Computed values

compound	case	method	remark	E_ea relative to the bulk conduction-band edge (mean of both sides) [eV]
isolated slab with 5 metal-atom layers built from bulk P21/c ZrO2 in the (111) orientation	3 NH3 adsorbed on each surface per 49 Å² cell	r2SCAN+rVV10	not checked against measurements; sensitive to the arrangement of H; the k-mesh can miss a band edge	0.38
a free-standing (110) film of 8 cation layers cut from polar orthorhombic (Pca21) HfO2	polar axis c, in-plane lattice relaxed, with areas as cut, bare	r2SCAN+rVV10	not checked against measurements; the k-mesh can miss a band edge	1.31